Calculated properties

Crystal	Space group	System	Functional	ΔE vs. the undeformed cell [meV per atom]	Uniaxial stress (tension positive) [GPa]
PdNiSi₂	Pmc2₁, orthorhombic	[001] axis strained by +2%, remaining dimensions unchanged	MACE-MPA-0 (machine-learned potential)	4.077	4.745